T1-pentamolybdenum trisilicide; DFT (r2SCAN); rms displacement along one axis at 0 K (Mo): 0.032 Å; rms displacement along one axis at 0 K (Si): 0.045 Å
trigonal strontium aluminosilicate in P3̄c1, #165, hole transport; r2SCAN with spin–orbit coupling; Seebeck coefficient at 900 K (doping 1e+18 per cm³): 807 μV/K; Seebeck coefficient at 900 K (doping 1e+19 per cm³): 609 μV/K; Seebeck coefficient at 900 K (doping 1e+20 per cm³): 410 μV/K; Seebeck coefficient at 900 K (doping 1e+21 per cm³): 214 μV/K